- BaCdSe2 (Pnma): hybrid DFT (HSE06) computed minimum direct energy gap 2.07 eV
- Ca3Co2O5 (P2/m): r2SCAN+U average volume per atom 13.0 A^3/atom
- BaHfSnTe5 (C2/m): DFT (r2SCAN) calculated density 5.80 g/cm^3, signed distance to the hull of all other phases (positive above) 132 meV/atom, cohesive energy 3.73 eV/atom
- (110)-oriented Ba2ThGeO6 surface (Fm-3m): DFT (r2SCAN) E_surf 1.12 J/m^2
- FeCuAlGe (F-43m): DFT (PBEsol) average volume per atom 12.3 A^3/atom
- Zn2SiO4-II: hybrid DFT (HSE06) computed minimum direct energy gap 4.81 eV [experiment: Zn2SiO4 (willemite, R-3): band gap 5.4 eV]
- La2Sc3Ni5 (Cmcm): DFT (r2SCAN) computed band gap 0.00 eV
- MnCo (P4/nmm): DFT (r2SCAN) calculated density 7.69 g/cm^3, signed distance to the hull of all other phases (positive above) 63 meV/atom, cohesive energy 4.10 eV/atom, DOS at the Fermi level 0.48 per eV per atom
- Mg2Co6C (Fm-3m): DFT (r2SCAN) enthalpy of formation 0.16 eV/atom
- Hf3V2O8 (P2/m): DFT (r2SCAN) net magnetic moment μ 0.00 μ_B/atom
- RaMn2N2 (P-3m1): DFT (r2SCAN) calculated density 7.77 g/cm^3, signed distance to the hull of all other phases (positive above) 168 meV/atom, cohesive energy 3.94 eV/atom, DOS at the Fermi level 0.25 per eV per atom
- Fe2Co2B (P21/m): DFT (r2SCAN) average volume per atom 10.0 A^3/atom